Compound & Space group & Theory & Computed G0W0+BSE optical gap [eV] & Lowest G₀W₀-BSE excitation energy at Q = 0 [eV] & Computed exciton binding energy included in the optical gap [eV] \\
\hline
cubic O$_8$SnZr$_3$ & P$\bar{4}$3m & G0W0 with the Bethe-Salpeter equation (from r2SCAN) & 5.45 & 5.50 & 0.62 \\